Simulation summary

At the HSE level, Cr on Al's site in wurtzite AlN [P63mc] (charge -2, spin 5/2, about C3v symmetry, nucleus: Al with 4 N at 1.82 to 1.91 Å, 3.16 Å from the atom with the most spin, mean of 3 alike) shows a quadrupole coupling eQVzz/h of ²⁷Al of -5.80 MHz, a field-gradient asymmetry η of 0.05, a net spin on the atom (in its Voronoi cell) of 0.011 electrons, a net s spin on the atom (in its PAW sphere) of 0.002 electrons, a net p spin on the atom (in its PAW sphere) of 0.002 electrons and a net d spin on the atom (in its PAW sphere) of 0.003 electrons.